First-principles data

When hexagonal Cu3Cd2Zn (P63/mmc, hexagonal) is calculated with r²SCAN, the magnetic moment per atom is 0.0 μB per atom. We ran r²SCAN on Li5Mg2Nb5Ag6Sn2 (P4/mmm) and found that its magnetic moment per atom is 0.0 μB per atom. We ran GGA-PBEsol on cubic perovskite BaZrO3 and found that its D_calc is 6.28 g/cm3 and its decomposition energy (negative if stable) is -46 meV atom⁻¹. Experimentally, it has a density of 6.26 g/cm³ (cubic, theoretical density). We ran HSE06, with r2SCAN's spin-orbit correction on rhombohedral Sc3GaO6 (R-3, rhombohedral) and found that its computed photodiode E_g is 6.26 eV. When 3R-MoSe2 is calculated with G0W0 from r2SCAN (with r2SCAN's spin-orbit coupling added), the computed min. direct gap (G0W0, incl. SOC) is 1.71 eV and the computed G0W0+SOC direct–fundamental gap difference is 0.46 eV. When orthorhombic VRu (Pmma, orthorhombic) is calculated with r²SCAN, the magnetic moment per atom is 0.0 μB per atom. We ran r²SCAN on hauerite (MnS2) (Pa-3) and found that its compression modulus is 66 GPa. In the lab, MnS2 (Pa-3) shows a bulk modulus of 76 GPa (hauerite, static compression). We ran HSE on rhombohedral AgVO3 (R3c, rhombohedral) and found that its computed lowest direct bandgap is 2.92 eV.